Calculated properties

## Al4AsPSb2 (space group Cm)
DFT-PBE results
ΔE_f: -0.32 eV/atom